[r2SCAN molecular dynamics] Si2N2O, recoiling Si atom, sinoite structure, axes c < b < a, bonded to 3 N and 1 O, 200-atom cell at 0 K, kicked along [-0.25 0.69 1], 46° from pointing at a bonded neighbour, on a line that passes 0.5 Å from the O atom 3.3 Å ahead: maximum kinetic energy of any atom other than the PKA at a recoil energy of 11.9 eV = 1.9 eV, maximum kinetic energy of any atom other than the PKA at a recoil energy of 14.3 eV = 1.8 eV, maximum kinetic energy of any atom other than the PKA at a recoil energy of 17.2 eV = 1.5 eV, maximum kinetic energy of any atom other than the PKA at a recoil energy of 20.6 eV = 1.8 eV, maximum kinetic energy of any atom other than the PKA at a recoil energy of 24.8 eV = 2.3 eV, maximum kinetic energy of any atom other than the PKA at a recoil energy of 29.7 eV = 2.8 eV